When a (110) slab of tetragonal Mo-Fe compound MoFe4 (I4/m, No. 87) (t_film = 9.0 Å) is calculated with r²SCAN (remark: doubtful), the work function is 3.89 eV.